First-principles data

The Au_Mg defect in normal spinel magnesium aluminum oxide was studied in r2SCAN with HSE06 band edges (remark: spin-orbit coupling matters here, and is left out; less sure for a partly filled d or f shell; the host's gap may be too narrow; this method missed its lab check), where its (+/2+) charge transition level above the VBM equals 1.14 eV, its (+/2+) charge transition level below the CBM equals 6.04 eV, its (0/+) charge transition level above the VBM equals 2.07 eV, its (0/+) charge transition level below the CBM equals 5.11 eV, its (−/0) charge transition level above the VBM equals 3.45 eV and its (−/0) charge transition level below the CBM equals 3.73 eV.
The P_i defect in Ge4SeS3 (space group P-1) (chemically ordered alloy) was studied in DD-RSH-CAM (remark: a lower state may be missing; may be too deep; a charge may not be stable; this method missed its lab check), where its (+/3+) charge transition level above the VBM equals 0.18 eV, its (+/3+) charge transition level below the CBM equals 1.39 eV, its (−/0) charge transition level above the VBM equals 0.29 eV and its (−/0) charge transition level below the CBM equals 1.28 eV.
The Ir_Cu defect in copper(I) oxide (space group Pn-3m) was studied in r2SCAN with HSE06 band edges (remark: not converged with the cell's size; spin-orbit coupling matters here, and is left out; less sure for a partly filled d or f shell; a charge may not be stable), where its (+/2+) charge transition level above the VBM equals 0.28 eV and its (+/2+) charge transition level below the CBM equals 1.76 eV.
Within DD-r2SCAN, In on Si's site next to interstitial Fe in diamond cubic Si (space group Fd-3m) (in its lowest form at each charge) is found to have a (0/+) charge transition level above the VBM of 0.10 eV, a pressure dependence of the (+1/0) level above EV, d(ET − EV)/dP of -10 meV/GPa and a pressure coefficient of EC − ε(+1/0) of -7 meV/GPa.
Interstitial W in cubic La2O3 (space group Ia-3) was studied in HSE (remark: a lower state may be missing; spin-orbit coupling matters here, and is left out; less sure for a partly filled d or f shell; r2SCAN misplaces the host's 4f levels; the host's gap may be too narrow; this method missed its lab check), where its (0/+) charge transition level above the VBM equals 3.97 eV and its (0/+) charge transition level below the CBM equals 0.98 eV.
Within HSE, Bi on Be's site in wurtzite BeO (space group P63mc) (remark: spin-orbit coupling matters here, and is left out; the host's gap may be too narrow) is found to have a (2+/3+) charge transition level above the VBM of 1.04 eV, a (2+/3+) charge transition level below the CBM of 8.52 eV, a (+/2+) charge transition level above the VBM of 1.91 eV, a (+/2+) charge transition level below the CBM of 7.66 eV, a (0/+) charge transition level above the VBM of 6.22 eV and a (0/+) charge transition level below the CBM of 3.35 eV.
Within DD-RSH-CAM + a hydrogenic model with r2SCAN's band mass, interstitial K in MgZnO2 (space group Pmc21) (an ordered alloy) (remark: a lower state may be missing; the host's gap may be too wide; this method missed its lab check) is found to have a (0/+) charge transition level above the VBM of 5.65 eV and a (0/+) charge transition level below the CBM of 0.08 eV.
W dissolved interstitially in a-Si:H with 10% H (ensemble mean over amorphous models, lowest-energy site in each) was studied in DD-PBE0 on r2SCAN geometries (remark: not checked against measurements; a learned potential made the glass; charge or spin leaves the guest in some cells), where its (0/+) charge transition level above the VBM equals 0.45 eV.
an extra Ag atom in hydrogenated amorphous carbon (a-C:H) with 36% H (mean over cells' lowest sites) was studied in HSE06 on r2SCAN geometries (remark: not checked against measurements; the glass is a bond-switching model; charge or spin leaves the guest in some cells; an electronic state is unsure), where its (0/+) charge transition level above the VBM equals 1.54 eV and its (−/0) charge transition level above the VBM equals 2.38 eV.
The Mg_Al defect in Ga3AlP4 (space group P-43m) (chemically ordered alloy) was studied in r2SCAN with HSE06 band edges + a hydrogenic model with r2SCAN's band mass (remark: this method missed its lab check), where its (−/0) charge transition level above the VBM equals 0.08 eV and its (−/0) charge transition level below the CBM equals 2.21 eV.
Within G0W0 from r2SCAN + r2SCAN+rVV10 relaxation energies, Cu on Hf's site in 1T-HfS2 (space group P-3m1) (remark: less sure for a partly filled d or f shell; a charge may not be stable; a doubtful quasiparticle; not converged with the cell's size; not checked against measurements) is found to have a (0/+) charge transition level above the VBM of 0.13 eV.
Within DD-RSH-CAM, interstitial Pt in Si2CN4 (space group Aea2) (remark: a lower state may be missing; spin-orbit coupling matters here, and is left out; less sure for a partly filled d or f shell; this method missed its lab check) is found to have a (+/2+) charge transition level above the VBM of 2.58 eV, a (+/2+) charge transition level below the CBM of 4.88 eV, a (0/+) charge transition level above the VBM of 2.89 eV and a (0/+) charge transition level below the CBM of 4.57 eV.
Within r²SCAN, the P_O defect in B4 zinc(II) oxide (spin state with total moment 0 μB for defect charge +7 and 1 μB for defect charge +6) (remark: it has rearranged away from the named sites; the same atoms are lower as another defect; an unsure charge correction; one charge would lose its carrier to a band; this method missed its lab check) is found to have a (6+/7+) charge transition level above the VBM of -0.62 eV and a (6+/7+) charge transition level below the CBM of 1.87 eV.
Within DD-r2SCAN, F on O's site next to interstitial H in α-quartz SiO2 (space group P3221) (net spin 1 μB at charge +1 and 0 μB at charge 0) (remark: one charge is never the lowest (negative U)) is found to have a (0/+) charge transition level above the VBM of 2.91 eV and a (0/+) charge transition level below the CBM of 7.67 eV.
The Au_Ge defect in Ge4Se3S (space group P-1) (chemically ordered alloy, 2i lattice site, coordination shell of 1 S and 2 Se with mean radius 2.53 Å) was studied in r2SCAN+rVV10 with HSE06 band edges (remark: spin-orbit coupling matters here, and is left out; less sure for a partly filled d or f shell; this method missed its lab check), where its (−/0) charge transition level above the VBM equals 0.10 eV, its (−/0) charge transition level below the CBM equals 1.35 eV, its (3−/−) charge transition level above the VBM equals 1.10 eV and its (3−/−) charge transition level below the CBM equals 0.36 eV.
Y on Al's site next to Zr on Al's site in wurtzite AlN (space group P63mc) (in its lowest form at each charge) was studied in r²SCAN (remark: not checked against measurements), where its (0/+) charge transition level above the VBM equals 3.79 eV, its pressure dependence of the (+1/0) level above EV, d(ET − EV)/dP equals 6 meV/GPa and its pressure coefficient of EC − ε(+1/0) equals 37 meV/GPa.